- trigonal In$_2$Ag$_2$MgSr (P-3m1, no. 164), -0.5% equibiaxial strain in (0001): PET-OMat-S (machine-learned potential) ΔE vs. the undeformed cell 0.465 meV atom⁻¹, mean in-plane stress σ$_∥$ (positive = tensile) -0.542 GPa
- PdPt4Ni3 (I4/mmm), +1.5% biaxial strain in the (110) plane, other dimensions held: PET-OMat-S (machine-learned potential) ΔE vs. the undeformed cell 8.645 meV atom⁻¹, mean in-plane stress σ$_∥$ (positive = tensile) 6.392 GPa
- Zn6STe5 (P3m1), -1.5% biaxial strain in the (10-10) plane: PET-OMat-S (machine-learned potential) ΔE vs. the undeformed cell 3.265 meV atom⁻¹, mean in-plane stress σ$_∥$ (positive = tensile) -1.276 GPa
- hexagonal Zn$_4$AuHf (P6/mmm, no. 191), -1.6% strain applied along the [0001] axis: MACE-MPA-0 (machine-learned potential) ΔE vs. the undeformed cell 1.544 meV atom⁻¹, applied uniaxial stress (σ > 0 for tension) -1.940 GPa
- rhombohedral Ag$_3$GeF$_7$ (R3m, no. 160), +3% strain applied along the [11-20] axis: SevenNet-l3i5 (machine-learned potential) ΔE vs. the undeformed cell 1.003 meV atom⁻¹, applied uniaxial stress (σ > 0 for tension) 0.750 GPa
- cubic Cu$_4$CoNb (F-43m, no. 216), -3% equibiaxial strain in (001): HSE06 hybrid DFT ΔE vs. the undeformed cell 24.05 meV atom⁻¹, mean in-plane stress σ$_∥$ (positive = tensile) -10.95 GPa
- triclinic ordered PdSi$_{2.5}$Ge$_{0.5}$P$_2$ (P1, no. 1), under uniaxial strain of -4.5% in the [010] direction, other dimensions fixed: CHGNet 0.3.0 (machine-learned potential) ΔE vs. the undeformed cell 13.70 meV atom⁻¹, applied uniaxial stress (σ > 0 for tension) -5.667 GPa
- A15 IrV$_3$, applied [110]–[001] shear of +4.5%: PET-MAD-S 1.6 (machine-learned potential) ΔE vs. the undeformed cell 10.03 meV atom⁻¹, shear component of the stress tensor 5.322 GPa